YAu₄Ag [F-43m], Pd substitutional on Au (Pd_Au), 1 out of 16 by PBEsol → N(E) within ~0.4 eV of E_F 0.451 states/eV per atom